At the transition-state theory with Eckart tunneling on PBE0-D3(BJ)//ωB97X-D3(BJ) level, the gas-phase protolysis Pt(CH3)2(cod) + HI → Pt(CH3)(cod)I + CH4 (cod: 1,5-cyclooctadiene) (remark: the same calculation in ωB97M-V missed its lab check on rates) shows a log10 of the high-pressure-limit rate constant (cm³ molecule⁻¹ s⁻¹) at 100 °C of -15.1, a log10 of the high-pressure-limit rate constant (cm³ molecule⁻¹ s⁻¹) at 200 °C of -14.9, a log10 of the high-pressure-limit rate constant (cm³ molecule⁻¹ s⁻¹) at 300 °C of -14.7 and a log10 of the high-pressure-limit rate constant (cm³ molecule⁻¹ s⁻¹) at 400 °C of -14.6.
According to transition-state theory with Eckart tunneling on PW6B95-D3(BJ)//ωB97X-D3(BJ), the gas-phase protolysis Rh(cod)Cp + HCOOH → Rh(HCOO)(cod) + CpH (cod: 1,5-cyclooctadiene) (remark: the same calculation in ωB97M-V missed its lab check on rates; part of the path wasn't followed, so the barrier may be higher) has a log10 of the high-pressure-limit rate constant (cm³ molecule⁻¹ s⁻¹) at 100 °C of -29.4, a log10 of the high-pressure-limit rate constant (cm³ molecule⁻¹ s⁻¹) at 200 °C of -26.5, a log10 of the high-pressure-limit rate constant (cm³ molecule⁻¹ s⁻¹) at 300 °C of -24.5 and a log10 of the high-pressure-limit rate constant (cm³ molecule⁻¹ s⁻¹) at 400 °C of -23.1.
At the transition-state theory with Eckart tunneling on PW6B95-D3(BJ)//ωB97X-D3(BJ) level, the silyl-transfer reaction NbF5 + Si2H6 → Nb(SiH3)F4 + SiH3F in the gas phase (remark: not checked against measurements; part of the path wasn't followed, so the barrier may be higher) shows a log10 of the high-pressure-limit rate constant (cm³ molecule⁻¹ s⁻¹) at 100 °C of -26.4, a log10 of the high-pressure-limit rate constant (cm³ molecule⁻¹ s⁻¹) at 200 °C of -23.9, a log10 of the high-pressure-limit rate constant (cm³ molecule⁻¹ s⁻¹) at 300 °C of -22.3 and a log10 of the high-pressure-limit rate constant (cm³ molecule⁻¹ s⁻¹) at 400 °C of -21.1.
At the transition-state theory with Eckart tunneling on r²SCAN-D4//ωB97X-D3(BJ) (ωB97X-V for some structures) level, the gas-phase reaction MoO2Br2 + Si(NH2)4 → MoO(OSi(NH2)3)(NH2)Br2 (second reactant: a molecular model of an amino group; surface modeled: silicon nitride) (remark: not checked against measurements; another of the model's groups binds in the highest saddle, which may lie too low; overstated, as the saddle lies below the reactants) shows a log10 of the high-pressure-limit rate constant (cm³ molecule⁻¹ s⁻¹) at 100 °C of -14.8, a log10 of the high-pressure-limit rate constant (cm³ molecule⁻¹ s⁻¹) at 200 °C of -15.1, a log10 of the high-pressure-limit rate constant (cm³ molecule⁻¹ s⁻¹) at 300 °C of -15.3 and a log10 of the high-pressure-limit rate constant (cm³ molecule⁻¹ s⁻¹) at 400 °C of -15.4.